First-principles data

With DD-RSH-CAM, we obtain for Ti on C's site in C (Fd-3m) a distance from the Ti atom to its nearest neighbour, C (charge +1) of 1.80 Å, a displacement of the Ti atom from the lattice site (charge +1) of 0.47 Å, a distance from the Ti atom to its nearest neighbour, C (charge 0) of 1.78 Å, a displacement of the Ti atom from the lattice site (charge 0) of 0.50 Å, a distance from the Ti atom to its nearest neighbour, C (charge -1) of 1.82 Å and a displacement of the Ti atom from the lattice site (charge -1) of 0.06 Å.
Calculations on an interstitial Ti atom (Ti_i) in 3C-silicon carbide with DFT-HSE06 yield a distance from the Ti atom to its nearest neighbour, C (charge +4) of 1.91 Å, a distance from the Ti atom to its nearest neighbour, C (charge +3) of 1.91 Å, a distance from the Ti atom to its nearest neighbour, C (charge +2) of 1.90 Å, a distance from the Ti atom to its nearest neighbour, C (charge +1) of 1.89 Å and a distance from the Ti atom to its nearest neighbour, C (charge 0) of 1.88 Å.